DFT results

According to r²SCAN, CrFeCo6 in P-6m2 has a magnetic moment on the chromium atom of -2.87 μ_B and a magnetic moment on the iron atom of 2.91 μ_B.
At the r2SCAN+U level, MnPbSr2O6 in P21/c shows a magnetic moment on the manganese atom of 2.68 μ_B.